{"formula": "tetragonal AlKTe2", "sg": "I4/mcm", "case": "absolute temperature 300 K", "xc": "r2SCAN+rVV10", "κph ∥ a [W/(m K)]": 1.2, "b-axis lattice thermal conductivity [W/(m K)]": 1.2, "c-axis phonon thermal conductivity kph [W/(m K)]": 4.7}
{"formula": "monoclinic CuMgS2O8", "sg": "P2_1/c", "case": "absolute temperature 600 K", "xc": "DFT-r2SCAN", "κph ∥ a [W/(m K)]": 2.1, "b-axis lattice thermal conductivity [W/(m K)]": 2.5, "c-axis phonon thermal conductivity kph [W/(m K)]": 2.4}
{"formula": "Ca2ScAlS5", "sg": "Cmc21", "case": "at 300 K", "xc": "DFT-r2SCAN", "κph ∥ a [W/(m K)]": 3.9, "b-axis lattice thermal conductivity [W/(m K)]": 1.2, "c-axis phonon thermal conductivity kph [W/(m K)]": 1.2}
{"formula": "tetragonal ZnAl2Te4 (zinc aluminum telluride)", "sg": "I-4", "case": "absolute temperature 600 K", "xc": "r2SCAN+rVV10", "κph ∥ a [W/(m K)]": 2.9, "b-axis lattice thermal conductivity [W/(m K)]": 2.9, "c-axis phonon thermal conductivity kph [W/(m K)]": 3.1}
{"formula": "chalcopyrite magnesium silicon nitride", "case": "absolute temperature 600 K", "xc": "DFT-r2SCAN", "κph ∥ a [W/(m K)]": 29, "b-axis lattice thermal conductivity [W/(m K)]": 29, "c-axis phonon thermal conductivity kph [W/(m K)]": 25}
{"formula": "Sr5CaSe6", "sg": "C2/m", "case": "at 600 K", "xc": "r2SCAN+rVV10", "κph ∥ a [W/(m K)]": 4.2, "b-axis lattice thermal conductivity [W/(m K)]": 4.0, "c-axis phonon thermal conductivity kph [W/(m K)]": 4.2}
{"formula": "orthorhombic HfAg2Cs2S4", "sg": "C222", "case": "absolute temperature 300 K", "xc": "r2SCAN+rVV10", "lattice thermal conductivity κL [W/(m K)]": 0.68, "phonon thermal conductivity of the isotopically pure crystal [W/(m K)]": 0.68, "κph with boundary scattering for 100 nm grains [W/(m K)]": 0.56, "lattice thermal diffusivity αL [mm²/s]": 0.50, "volumetric specific heat at constant volume [MJ/(m³ K)]": 1.37, "anharmonic linewidth/frequency (heat-capacity-weighted, %)": 4.7}
{"formula": "ZnSeO4", "sg": "Cmcm", "case": "at 300 K", "xc": "DFT-r2SCAN", "lattice thermal conductivity κL [W/(m K)]": 3.3, "phonon thermal conductivity of the isotopically pure crystal [W/(m K)]": 3.3, "κph with boundary scattering for 100 nm grains [W/(m K)]": 2.7, "lattice thermal diffusivity αL [mm²/s]": 1.3, "volumetric specific heat at constant volume [MJ/(m³ K)]": 2.52, "anharmonic linewidth/frequency (heat-capacity-weighted, %)": 3.5}